[r²SCAN] orthorhombic PdAuCu2Sn2 (space group Imma, #74): energy relative to the composition-weighted average of PdCuSn and AuCuSn in their P4/nmm forms = 3.585 meV/atom